compound & system & theory & d$_{min}$(H_molecule–Pt_surface) [Å] & Δz of the precursor's Hf from the undisturbed layer's top heavy atom, positive above it [Å] & total Bader charge of the adsorbed molecule [e] \\
\hline
clean platinum (111) surface & tetrakis(dimethylamido)hafnium adsorbed on a full inhibitor layer of 3-hexyne (bound by hexyne → C6H9* + ½ H2; 3.0 per nm²), less one molecule per cell,, in-plane cell area 1.67 nm² & r2SCAN+rVV10 & 2.88 & 1.6 & 0.02 \\